First-principles data

With vdW-DF-C09, we obtain for tetragonal Cu2MnHfS4 [I-42m, tetragonal] a net spin moment of 0.00 Bohr magnetons per atom.
Calculations on FeB2 [P6/mmm] (on the lattice of AlB2) with GGA-PBEsol yield a B0 of 112 GPa.
With SevenNet-0 (machine-learned potential), we obtain for orthorhombic Sc2BiSbO8 [Cmmm, orthorhombic] a B0 of 150 GPa.
With GGA-PBEsol, we obtain for orthorhombic GaIn5As3Sb3 [Pmm2, orthorhombic] (+1.2% uniaxial strain along [100]) an atomic volume of 30.5 Å³/atom.
Calculations on tetragonal Sc8Fe3RuPd4 [I4/mmm, tetragonal] (at 12 GPa) with r²SCAN yield an electronic DOS in a window of about ±0.4 eV centered on the Fermi energy of 0.281 states/eV per atom.
With revTPSS, we obtain for trigonal Al5InSb2As4 [P3m1, trigonal] an atomic volume of 25.9 Å³/atom.
With r²SCAN, we obtain for orthorhombic ordered GeS0.6Te0.4 [Immm, orthorhombic] an atomic volume of 22.5 Å³/atom.
With WC, we obtain for orthorhombic Zr5Cr [Cmmm, orthorhombic] (remark: doubtful: it includes the strain energy of another functional's geometry) an E_form of 0.15 eV atom⁻¹.
With WC, we obtain for Y4Sb3Se [Pmm2] (remark: doubtful: it includes the strain energy of another functional's geometry) an E_form of -1.33 eV atom⁻¹.
With GGA-PBEsol, we obtain for PtAuAg2 [R-3m] (+2.4% uniaxial strain along [0001]) an electronic DOS in a window of about ±0.2 eV centered on the Fermi energy of 0.338 states/eV per atom, an average electron speed at the Fermi level of 9.630 10⁵ m/s and a uniaxial stress (+ tensile, − compressive) of 4.080 GPa.
Calculations on orthorhombic chlorine [Cmce, orthorhombic] with r2SCAN+D3(BJ) yield a calculated minimum direct band gap of 2.721 eV.
Calculations on orthorhombic aluminum monoxide [Imm2, orthorhombic] (-3% biaxial strain in the (010) plane, other dimensions held) with vdW-DF2 (remark: doubtful) yield an average electron effective mass of 0.85 m_0.
Calculations on rhombohedral TiNi2Si3 [R3m, rhombohedral] (at 4.5 GPa) with PET-OMAD-S (machine-learned potential) yield an atomic volume of 13.2 Å³/atom.
With HSE, we obtain for tetragonal Zr2HgSn [P4/mmm, tetragonal] an electronic DOS in a window of about ±0.2 eV centered on the Fermi energy of 0.608 states/eV per atom and an average electron speed at the Fermi level of 4.947 10⁵ m/s.
With DFT-LDA, we obtain for rhombohedral LaCo12B6 [R-3m, rhombohedral] (remark: doubtful: it includes the strain energy of another functional's geometry) an E_form of -0.44 eV atom⁻¹.
Calculations on orthorhombic PbSnSe2 [Amm2, orthorhombic] with HSE yield a calculated minimum direct band gap of 0.957 eV and a mh* (harmonic average over directions) of 0.159 m_0.
With MACE-MPA-0 (machine-learned potential), we obtain for tetragonal Hg3Sn3S2Te4 [P4mm, tetragonal] (remark: without LO-TO splitting) a top zone-centre optical mode of 244 cm⁻¹.
Calculations on AuPTe [Cm] (+2.4% uniaxial strain along [010], other dimensions held) with r²SCAN (remark: doubtful: it relaxed to a cell whose proportions differ from the given one's by over 8%) yield an electronic DOS in a window of about ±0.2 eV centered on the Fermi energy of 0.234 states/eV per atom, an average electron speed at the Fermi level of 6.385 10⁵ m/s, a strain-induced change in total energy of 5.574 meV/atom and a uniaxial stress (+ tensile, − compressive) of 3.068 GPa.
Calculations on rhombohedral Cu2TeBr6 [R-3, rhombohedral] with r2SCAN+D3(BJ) yield an atomic volume of 27.9 Å³/atom.
Calculations on hexagonal Sb3Te4 [P63/m, hexagonal] with r2SCAN+SOC (remark: doubtful: it includes the strain energy of another functional's geometry) yield an E_form of 0.06 eV atom⁻¹.
Calculations on tetragonal Sn2Hg2ZnSe5 [I-4m2, tetragonal] with GGA-PBEsol yield a calculated minimum direct band gap of 0.375 eV.
Calculations on trigonal BaSr2Ti3O9 [P-3m1, trigonal] (+0.8% uniaxial strain along [11-20]) with GGA-PBEsol (remark: doubtful: the result may have an error that comes from the set-up or the analysis) yield an average electron effective mass of 0.56 m_0.
Calculations on Pb3S2Te [P-3m1] with optPBE-vdW yield an atomic volume of 30.1 Å³/atom.
Calculations on Si6CSn4Ge [P1] with r²SCAN yield a maximum distance from Sn to its first-shell neighbors of 2.651 Å.